Sc2InGaO6 (R3), -0.75% uniaxial strain along [11-20]
functional: r²SCAN
⟨ε⊥⟩: 0.256 %

tetragonal Co₂RhTi (P4/mmm, tetragonal)
functional: RPA@PBEsol
remark: doubtful: it includes the strain energy of another functional's geometry
formation energy: -0.30 eV/atom

hexagonal MoN₄Nb₃ (P6̄m2, hexagonal), +1.5% biaxial strain in the (0001) plane, other dimensions held
functional: rev-vdW-DF2
D(E) averaged from about 0.2 eV below to about 0.2 eV above EF: 0.311 states/eV per atom
total energy per atom referenced to zero strain: 11.21 meV/atom
average in-plane normal stress (+ tensile, − compressive): 11.28 GPa

tetragonal H₈Si (I4̄m2, tetragonal)
functional: vdW-DF-C09
remark: doubtful
average electron effective mass: 0.97 m_0

monoclinic N₅TiZr₄ (C2/m, monoclinic)
functional: SevenNet-0 (machine-learned potential)
remark: without LO-TO splitting
highest optical phonon frequency at Γ: 475 cm-1

triclinic Al₅AsGaN₅ (P1, triclinic), -2.4% biaxial strain in the (001) plane
functional: r²SCAN+D3(BJ)-ATM
harmonic average of the effective mass of holes over crystal directions: 0.789 m_0
total energy per atom referenced to zero strain: 13.73 meV/atom
average in-plane normal stress (+ tensile, − compressive): -7.757 GPa

MgAl2ZrO6 (P-3m1)
functional: HSE
theoretical VBM–CBM gap: 3.20 eV

Ti3SnO8 (P2), +1.5% uniaxial strain along [100], other dimensions held
functional: GGA-PBEsol
harmonic average of the effective mass of holes over crystal directions: 2.177 m_0
total energy per atom referenced to zero strain: 1.937 meV/atom
uniaxial stress σ (positive in tension): 4.436 GPa

VNi2Pb (P21/m), on the lattice of VNi2Ge
functional: r²SCAN
average nearest-neighbor distance ⟨dNN⟩: 2.320 Å
⟨dNN⟩ (Pb site, 11-fold coordination): 2.600 Å

orthorhombic Co₆FeMn (Cmmm, orthorhombic)
functional: r²SCAN
remark: doubtful
atomic volume: 11.3 Å^3/atom

tetragonal CoCuRbTe₂ (I4̄m2, tetragonal)
functional: r²SCAN
atomic volume: 27.8 Å^3/atom

Fe2Si (P-3m1), +1.6% uniaxial strain along [0001], other dimensions held
functional: LDA+SOC
magnetic moment: 0.65 Bohr magnetons per atom

triclinic Ge₃N₄O₂Si (P1, triclinic), +4.5% biaxial strain in the (001) plane
functional: GGA-PBEsol
average in-plane normal stress (+ tensile, − compressive): 9.787 GPa

orthorhombic Cd₃MgS₃Se (Pmmm, orthorhombic), +1.5% biaxial strain in the (100) plane
functional: BEEF-vdW
theoretical VBM–CBM gap: 0.00 eV

RbPbBi (P63mc), +2% biaxial strain in the (11-20) plane
functional: N12
atomic volume: 44.5 Å^3/atom

orthorhombic BiCa₂O₉ScSn₂ (Cmmm, orthorhombic)
functional: r²SCAN
atomic volume: 13.2 Å^3/atom